First-principles data

Crystal & Space group & Case & Method & Result \\
\hline
orthorhombic RaHfN₂ & Cmce & - & G0W0@r2SCAN & bandgap calculated with G0W0 1.90 eV \\
LuPt2In & P63/mmc & compare: mixture & PBEsol against the same mixture relaxed again & formation energy with respect to competing phases (PBEsol) -14 meV/atom \\
IrAsS & Pmn21 & - & DFT-r2SCAN & formation energy per atom -0.67 eV per atom \\
tetragonal MnRh₂Ga₂Al₂ & P4mm & - & DFT-r2SCAN & formation energy per atom -0.60 eV per atom \\